DFT results

With r2SCAN+rVV10, we obtain for the (041) surface of CsGdCdTe3 (Cmcm) a surface energy of 0.40 J m-2.

Calculations on the (110) surface of Zr4Os2N (Fd-3m) with r2SCAN meta-GGA yield a surface energy of 2.25 J m-2.

Calculations on AuIn3Zr4(103) surface (P4/mmm) with r2SCAN+rVV10 yield a surface energy of 1.71 J m-2.

With DFT (PBEsol), we obtain for the (110) surface of HfZrTi2Sb2 (I4mm) a surface energy of 1.56 J m-2.

With r2SCAN meta-GGA, we obtain for AlMnS7Sm3(12-30) surface (P6_3) a surface energy of 0.77 J m-2.

With r2SCAN+rVV10, we obtain for the (001) surface of RbSr2BiO5 (P21/c) a surface energy of 0.69 J m-2.

Calculations on As2CdK4(10-11) surface (R-3m) with r2SCAN meta-GGA yield a surface energy of 0.20 J m-2.

Calculations on Ba4Nb2O9(10-14) surface (P6_3/m) with r2SCAN meta-GGA yield a surface energy of 0.70 J m-2.

With r2SCAN meta-GGA, we obtain for Al7Cu5Sr(101) surface (Imm2) a surface energy of 1.25 J m-2.

With r2SCAN meta-GGA, we obtain for the (121) surface of SrIn2S4 (Fddd) a surface energy of 0.46 J m-2.

Calculations on orthorhombic SiSr2(102) surface with r2SCAN meta-GGA yield a surface energy of 0.69 J m-2.

Calculations on the (10-2) surface of Na3AlF6 (P21/c) with r2SCAN+rVV10 (remark: may be polar) yield a surface energy of 1.29 J m-2.

Calculations on Ag5Sn3(111) surface (Cmcm) with r2SCAN meta-GGA yield a surface energy of 0.45 J m-2.

Calculations on the (10-10) surface of Cu3In (P63/mmc) with r2SCAN meta-GGA yield a surface energy of 0.98 J m-2.

Calculations on Ba3Bi4Li4(121) surface (Immm) with r2SCAN meta-GGA yield a surface energy of 0.49 J m-2.

Calculations on NTi3Tl(011) surface (Cmcm) with r2SCAN meta-GGA yield a surface energy of 1.71 J m-2.

Calculations on zinc-blende BP(211) surface with r2SCAN+rVV10 (remark: may be polar) yield a surface energy of 2.67 J m-2.

Calculations on the (101) surface of Sr3Ga4O9 (P-1) with r2SCAN meta-GGA yield a surface energy of 1.00 J m-2.

Calculations on Be2S3Zn(010) surface (Cc) with r2SCAN meta-GGA yield a surface energy of 0.63 J m-2.

Calculations on the (110) surface of Zn4OTe3 (P-43m) with r2SCAN meta-GGA yield a surface energy of 0.11 J m-2.

With r2SCAN+rVV10, we obtain for In3S6Sb(201) surface (P2_1/m) a surface energy of 0.30 J m-2.

Calculations on InLuO3(10-10) surface (P6_3cm) with r2SCAN+rVV10 yield a surface energy of 1.44 J m-2.

With r2SCAN meta-GGA, we obtain for the (100) surface of BaAg2Zn3 (Cmcm) a surface energy of 0.77 J m-2.

With r2SCAN+rVV10, we obtain for GeSb3Te6(10-3) surface (P2_1/m) a surface energy of 0.22 J m-2.

Calculations on the (10-11) surface of Y2AgTe (R-3m) with r2SCAN meta-GGA yield a surface energy of 0.81 J m-2.

Calculations on the (210) surface of CuTa2O6 (P42/mnm) with r2SCAN meta-GGA (remark: may be polar) yield a surface energy of 1.15 J m-2.

Calculations on CdIn4SSb4(120) surface (I-4) with r2SCAN+rVV10 yield a surface energy of 0.52 J m-2.

With r2SCAN meta-GGA, we obtain for the (310) surface of Ca6Al7O16F (I-42d) a surface energy of 1.24 J m-2.

With r2SCAN meta-GGA, we obtain for the (110) surface of Pa2Os6B (Fm-3m) a surface energy of 2.74 J m-2.

Calculations on CaN2Ti(001) surface (P4/nmm) with r2SCAN+rVV10 yield a surface energy of 1.23 J m-2.

With r2SCAN meta-GGA, we obtain for the (112) surface of Li2SnTeO6 (Pnn2) (remark: may be polar) a surface energy of 1.34 J m-2.

Calculations on the (01-14) surface of Sc3PtCu2 (P-3m1) with r2SCAN meta-GGA yield a surface energy of 1.39 J m-2.